Crystal; Space group; System; Functional; Remark; Result
spinel MnRh2O4; -; -; r2SCAN+U; -; compression modulus 189 GPa
BaRhCu; Imma; -; r2SCAN+rVV10; -; magnetic moment 0.0 μ_B/atom
Tc2Si; I4/mmm; -; DFT (r2SCAN); -; compression modulus 298 GPa
YOF; Pnma; interstitial Na; r2SCAN, against HSE06's band edges; -; "donor ionization energy 1.15 eV; deepest defect energy level (above the VBM or below the CBM, whichever is closer) 1.15 eV"
Sr10As2Se7; P-1; -; DFT (r2SCAN); -; ΔH_f -2.1 eV per atom
VS; P63/mmc; start: r²SCAN; G₀W₀@r2SCAN; -; "fundamental gap from single-shot GW on top of r²SCAN 1.59 eV; G0W0/r2SCAN lowest spin-allowed direct bandgap 1.64 eV; CBM exchange splitting ΔE_ex (G₀W₀/r²SCAN) 0.00 eV; quasiparticle spin splitting of the VB edge in r²SCAN-based G_0W_0 0.00 eV"
Sr9Ge2S8; P2; -; DFT (r2SCAN); -; "D_calc 3.58 g/cm3; energy above the lowest-energy combination of other phases 107 meV/atom; cohesion energy 4.56 eV per atom"
calcium disilicide; P6_3/mmc; face: (0 0 1); DFT (r2SCAN); -; {0001} Wulff area fraction 0.0 %
Na2CuIn3Hf3S12; P-1; -; r2SCAN+rVV10; -; magnetic moment 0.0 μ_B/atom
VSiO(PO4)2; P4/ncc; -; r2SCAN+U; -; compression modulus 36 GPa
CaTi3O7; P2_1/m; interstitial H atom; r2SCAN, against HSE06's band edges; -; "donor ionization energy 0.36 eV; energy of the defect's acceptor level (E_VBM = 0) 3.99 eV; deepest defect energy level (above the VBM or below the CBM, whichever is closer) 0.36 eV; formation energy of interstitial H⁺ with the Fermi level at the valence band maximum (H2 gas reference) -2.24 eV"
CaMgZnP2; P2/m; -; DFT (r2SCAN); -; mean atomic volume 20 Å3/atom
CsLiBa2Th4N3F13; Cmmm; -; r2SCAN+rVV10; -; ΔH_f -3.7 eV per atom
MgAl2Ta2WN6; Cmcm; -; DFT (r2SCAN); -; ΔH_f -1.3 eV per atom
CsSrMnCrN4; P2_1; -; DFT (r2SCAN); -; magnetic moment 0.0 μ_B/atom
gold(I) iodide; Cmcm; (130)-oriented surface; r2SCAN+rVV10; perhaps lowered by a distortion; surface energy γ 0.1 J m⁻²